Simulation summary

compound, space group, theory, result
TiNb5, C2/m, r²SCAN, density 7.94 g/cm³; energy above competing phases 15 meV/atom; cohesive energy 6.13 eV/atom; states at Fermi level 1.56 per eV per atom
Y2SbSe, Pmmn, anisotropic Eliashberg theory in r2SCAN, superconducting temperature by anisotropic Eliashberg theory in r2SCAN 0.3 K
Sr2Sn (210) surface, Pnma, r²SCAN, surface energy 0.62 J/m²
SiAs4Se4, P-3m1, "Meep, on r2SCAN+D4", wire-grid extinction ratio at 193 nm 10.9 dB; wire-grid transmittance at 193 nm 25 %